When TaNi2Cu [C2/m] is calculated with r2SCAN, the bulk modulus is 213 GPa. We ran r²SCAN+rVV10 on CsC8 [P6/mmm] and found that its bulk modulus is 106 GPa. When Zr3Ag2Zn2 [I4/mmm] is calculated with r2SCAN, the bulk modulus is 116 GPa. We ran r2SCAN on MgAl₂SnP₄ (magnesium aluminum tin phosphide) [No. 7] and found that its bulk modulus is 76 GPa.